Calculated properties

Calculations on Na_Zn at the Te core of the 30° Shockley partial dislocation in ZnTe (F-43m) (b = 1/6⟨112⟩, ξ ∥ ⟨110⟩, slip plane (111), lowest-energy core configuration found, one defect every 17.3 Å along the line) with HSE06 on r2SCAN geometries (remark: the same calculation in r2SCAN missed its lab check in Si; the core shifts or is rebuilt, so it depends on the defects' spacing; includes the potential of a charged line, which depends on the cell) yield a defect–dislocation binding energy at midgap E<sub>F</sub>, q = +1 at the core and q = -1 in the bulk, positive for attraction of 0.34 eV and a defect–dislocation binding energy for q = -1, positive for attraction of 0.23 eV.

Calculations on the surface reaction AlI<sub>3</sub>(ads) → AlI<sub>2</sub>(ads) + I(ads) on Al/Ni-terminated NiAl(110) initially covered with CH<sub>2</sub>CHCH<sub>2</sub> at 3.2 per nm² (0.94 nm² of surface per periodic cell) with harmonic transition-state theory on optB88-vdW//rev-vdW-DF2 (remark: the same calculation in rev-vdW-DF2 missed its lab check on clean surfaces' barriers; the surface itself rearranges; may be too fast, as any rise to the separated fragments isn't counted) yield a log₁₀ of the reaction probability per gas-surface collision at 300 °C, without blocking by the layer of 0.0.

Calculations on the AlI<sub>3</sub> adsorbate on the IrAl(110) slab with mixed Al–Ir termination and a pre-existing I adlayer of 4.9 atoms/nm² (1.02 nm² of surface per periodic cell) with RPBE//rev-vdW-DF2 (remark: the same calculation in rev-vdW-DF2 missed its lab check on clean surfaces) yield an adsorption energy E<sub>ads</sub> (negative = bound) of 1.06 eV.

With TASK, we obtain for oxygen vacancy near the interface of germanium (001) with GeO<sub>2</sub> (at a depth of 0.4 Å in amorphous GeO<sub>2</sub> from interface 1) (remark: one site in one model; shallow levels aren't counted) a stable charge state throughout the Ge band gap of 0.00 e.

Calculations on polar orthorhombic (Pca21) ZrO2 with Ce on 6.25% of the cation sites (clamped to the polar phase's (001) plane at +2% biaxial strain, in its own lowest orientation, one quasi-random Zr30Ce2O64 cell) with DFT-LDA (remark: not checked against measurements) yield an energy difference from the polar Pca2_1 film, E − E<sub>film</sub>(Pca2_1) of -9.6 meV per formula unit.

Calculations on an extra W atom in amorphous In2O3 (charge +6, mean over cells) with PBEsol on r2SCAN geometries (remark: not checked against measurements; a learned potential made the glass; a saddle is unconfirmed; a lower path may be missing) yield an E<sub>m</sub> for migration 10 Å away from the lowest-energy site of 6.26 eV.

Calculations on one impact of a neutral 25 eV Ar atom on initially bare TiN(100), after adding 8.4 O per nm² (incident along the normal, on a line that passes 1.91 Å from O 0.2 Å above the top and 0.89 Å from N 2.0 Å below the top, slab at 0 K, depths below the host's highest atom, negative above it) with r2SCAN molecular dynamics (remark: one trajectory, not a mean) yield a distance from the impinging particle to its closest neighbor after 1.2 fs of simulation time of 3.32 Å, a distance from the impinging particle to its closest neighbor after 7.1 fs of simulation time of 2.82 Å, a distance from the impinging particle to its closest neighbor after 13 fs of simulation time of 2.40 Å, a distance from the impinging particle to its closest neighbor after 19 fs of simulation time of 2.14 Å, a distance from the impinging particle to its closest neighbor after 25 fs of simulation time of 2.15 Å and a distance from the impinging particle to its closest neighbor after 31.2 fs of simulation time of 2.04 Å.

With r2SCAN + Kubo-Greenwood on PBEsol geometries, we obtain for amorphous Ir30Ta45N25 (melt-quenched, atoms at rest) (remark: this method missed its lab check on glasses; a learned potential made the glass) a residual resistivity ρ<sub>0</sub> of 244 μΩ·cm.

With RPBE on r2SCAN geometries, we obtain for the Ir<sub>i</sub> defect in RhSi (Pnma) (remark: not checked against measurements; it pushes an atom of Rh off its site) a dissolution energy of Ir, referenced to bulk Ir of 2.67 eV.

With ωB97X-D3(BJ), we obtain for gaseous Cr(CO)4(NH3)⁻ (doublet, anion of: amminetetracarbonylchromium) a zero-point vibrational energy of 1.930 eV.

Calculations on Pt_5 cluster on the hydroxylated (-111) surface of monoclinic HfO<sub>2</sub> with 2.3 nm⁻² terminal OH and 2.3 nm⁻² bridging OH with r2SCAN+rVV10 (remark: this method missed its lab check; reactions weren't searched for, so a lower one may exist) yield an energy of a surface-bond-breaking form relative to the ground-state intact form of 0.07 eV.

Calculations on the reaction OH(surface) + HBr(g) → Br(surface) + H2O(g) on hydroxylated monoclinic ZrO<sub>2</sub>(001) surface bearing 7.5 bridging OH/nm², after 0.9 OH/nm² were substituted by Br (simulation cell with a 1.07 nm² cross-section parallel to the surface) with (RPA+rSE)@PBEsol//r2SCAN+rVV10 (remark: not checked against measurements; rSE may overbind here) yield a mean energy change of the reaction on going from zero to this coverage of 0.09 eV.

With DFT (r2SCAN), we obtain for a Zn atom (bonded to 4 O; 2.83 Å from the defect) at an O vacancy with one H 2.7 Å away (charge -1; as H on metal; the missing O was bonded to 3 In; the metals nearest to the vacant site are Ga at 1.6 Å, In at 2.1 Å, In at 2.1 Å, In at 2.2 Å and In at 3.9 Å) in amorphous In-Ga-Zn oxide (In:Ga:Zn = 10:1:1) (remark: not checked against measurements; a learned potential made the glass; it may ionize in a larger cell; metals trap two of the electrons, and in HSE06 such forms are almost never as stable as charge +1; without the cell's charged background, about 0.2 eV higher per unit of positive charge; with the core hole its sign may differ) an initial-state Zn 1s core-level binding energy shift relative to the Zn average in the defect-free film of 0.28 eV and an initial-state zinc 1s core-electron binding energy minus that of the same atom without the defect of 0.02 eV.

Calculations on a surface Ga atom (bonded to H and 3 O; 0.1 Å above the adsorbate-free surface's top heavy atom) beside reacted GeH4 (split into GeH3 (on O) and H (on Ga)) on bare (010)-oriented β-Ga<sub>2</sub>O<sub>3</sub> surface (θ = 0.73 nm⁻²) with PBEsol ΔSCF on r2SCAN+rVV10 geometries (remark: its lab check passed, but had no case like this; the surface is metastable, as it has a lower form; its calibration, in a metal, may not carry over; other products may be lower) yield an E<sub>B</sub>(Ga 2p3/2) (adsorbate-free surface E<sub>vac</sub> = 0, calibrated to one experimental line) of 1122.89 eV.

Calculations on a C atom (bonded to 3 Si at 1.84 to 1.85 Å; 2.3 Å from the defect's centre; 2.2 Å into the 4H-SiC from the interface) at a Si vacancy with added 2 H (charge -1; spin moment 1 μB; 2.1 Å into the 4H-SiC from the interface) in a stack of SiO2 on 4H-SiC(11-20) with PBEsol ΔSCF on HSE06 geometries (remark: atoms' shifts narrowly missed their lab check; one small model of the interface; includes a move of the unpaired electrons, which photoemission may not show) yield a core-hole screening contribution to the C 1s shift with respect to the same atom in the absence of the defect of -1.15 eV.

With r2SCAN+rVV10, we obtain for Mg and Zr co-doped wurtzite AlN (16.7% and 16.7% of cation sites, respectively) (uniform switching path through layered-hexagonal, (0001) film, ε<sub>biax</sub> = 0%, one quasirandom Al<sub>32</sub>Mg<sub>8</sub>Zr<sub>8</sub>N<sub>48</sub> cell) a mean displacement of the anion sublattice relative to the cation sublattice of 1.100 Å and an average dynamical charge per anion along the switching path of -2.99 e.

With r2SCAN+rVV10//rev-vdW-DF2, we obtain for Ir(PF3)4 adsorbed on Ir(111) precovered with 5.0 P per nm² (1.61 nm² cell) (remark: the same calculation in rev-vdW-DF2 missed its lab check on clean surfaces; an adsorbed state may be short-lived; the clean surface was searched harder than the layer) an adsorption energy penalty vs. the clean surface (positive = weaker binding) of 1.23 eV.

Calculations on the Cu<sub>Y</sub> defect in bixbyite Y<sub>2</sub>O<sub>3</sub> (Y sublattice position coordinated by 6 O atoms, mean separation 2.28 Å, total spin magnetization 1 μB (charge state +1), 2 μB (charge state 0), metastable state of the +1 defect) with hybrid DFT (HSE06) (remark: may be a broken-symmetry spin state; the host also self-traps holes; such energies were too low in their lab check) yield a vertical optical ionization energy, hole to the valence band, initial charge state +1 of 1.73 eV.

Calculations on a surface Co atom (bonded to H and 9 Co; level with the adsorbate-free surface's top heavy atom; one of 3 alike) beside the adsorbed product of the step SiHMe3 → SiMe3* + H* on adsorbate-free Co(0001) (θ = 1.19 nm⁻²) with PBEsol ΔSCF on r2SCAN+rVV10 geometries (remark: its lab check passed, but had no case like this; its calibration, in a metal, may not carry over; the product may have lower forms; about the mean of a spin-split line) yield a Co 2p3/2 binding energy (referenced to the Fermi level, calibrated to one measured line) of 778.22 eV.

With DFT (PBEsol), we obtain for the band of the antisymmetric Si-O stretch of O bonded to two Si (one mode per cell) at the reacting site before the step Si-O-H* + HfCl4 → Si-O-HfCl3* + HCl (earlier: SiCl4 binds at O-H and loses Cl as HCl, then H2O replaces the grafted group's Cl with OH, releasing HCl (three times)) on α-cristobalite SiO<sub>2</sub>(101) surface with 4.9 single silanol groups per nm² (cell covering 1.6 square nanometres) (remark: such values missed their lab check in r2SCAN+rVV10) a vibrational frequency in the harmonic approximation of 1161 cm⁻¹.

Calculations on an ordered monolayer of the phosphonic acid C12H27O3P (R-PO(OH)2 → RPO3H* + H*, R = dodecyl, H* on a surface anion) on uncoated rutile-phase SnO<sub>2</sub>(110) (packing density 4.66 molecules/nm², 2 per supercell) with r2SCAN+rVV10 on rev-vdW-DF2 geometries (remark: this kind of calculation missed its lab check; sensitive to the slab's thickness; such changes were mostly too negative; not every molecule is bonded to the surface) yield a change in work function after coating, taken as the vacuum-level step with band bending neglected of -2.14 eV.

Calculations on the reaction CH3CH2I* → CH2CH2I* + H* on Rh(111) precovered with 1.9 (Cp) per nm² (1.57 nm² cell) with rev-vdW-DF2 (remark: this method missed its lab check on clean surfaces' barriers; any barrier to entering the layer is left out; only an estimate, as no saddle converged; further bonds break past the saddle) yield an apparent activation barrier, referenced to the gas-phase reactant of -0.36 eV.

With hybrid DFT (HSE06), we obtain for interstitial Cr in diamond-cubic Ge (Fd-3m) (at the measured lattice, charge +1, spin 5/2, about Td symmetry, nucleus: Ge with 4 Ge at 2.45 Å, 6.19 Å from the atom with the most spin, mean of 12 alike) (remark: the isotropic part lacks core polarization) a ⁷³Ge hyperfine principal value A<sub>1</sub> (ordered by increasing magnitude) of -0.48 MHz, a ⁷³Ge principal hyperfine coupling constant of intermediate magnitude of -0.48 MHz and a ⁷³Ge principal hyperfine coupling constant (largest in magnitude) of -0.55 MHz.

Calculations on an O atom (of a hydroxyl; neighbours Ga at 1.87 Å (which has 4 O), Zn at 2.16 Å (5 O); H at 0.971 Å; 0.97 Å from the defect) at interstitial H (charge -1; as a hydroxyl; nearest metals Ga at 2.3 Å, Zn at 2.6 Å, Zn at 2.7 Å, Ga at 2.7 Å and Ga at 3.4 Å) in amorphous Ga-Zn oxide (Ga:Zn = 1:5) with HSE06 ΔSCF on r2SCAN geometries (remark: a learned potential made the glass; metals trap two of the electrons, and in HSE06 such forms are almost never as stable as charge +1; without the cell's charged background, about 0.2 eV higher per unit of positive charge) yield a XPS chemical shift ΔE<sub>b</sub> of the O 1s level relative to its mean in the defect-free film of 1.04 eV.